First-principles data

compound & symmetry & theory & result \\
\hline
triclinic FeSn$_2$V$_3$P$_6$O$_{24}$ & P1 & r2SCAN+U & Fe-projected spin moment magnitude from a calculation with spin-orbit coupling 3.96 μB \\
tetragonal PtFeY$_2$C & P4/mmm & DFT (r2SCAN) & Fe-projected spin moment magnitude from a calculation with spin-orbit coupling 1.99 μB \\
monoclinic Cu$_2$NaFr$_2$Cl$_6$ & C2/m & r2SCAN+rVV10 & Cu-projected spin moment magnitude from a calculation with spin-orbit coupling 0.33 μB; total m$_s$ (with SOC) 0.99 μB per formula unit \\
tetragonal AuPt$_9$Mn$_2$ & P4/mmm & DFT (r2SCAN) & Mn-projected spin moment magnitude from a calculation with spin-orbit coupling 4.04 μB; Pt-projected spin moment magnitude from a calculation with spin-orbit coupling 0.13 μB; total m$_s$ (with SOC) 9.24 μB per formula unit \\